First-principles data

A neutral H interstitial in 4H-SnSe2 (space group P63mc) (under -3% of biaxial strain in the (0001) plane, 24-atom cell) was studied in PBE+D3(BJ), where its maximum host-atom displacement equals 0.391 Å.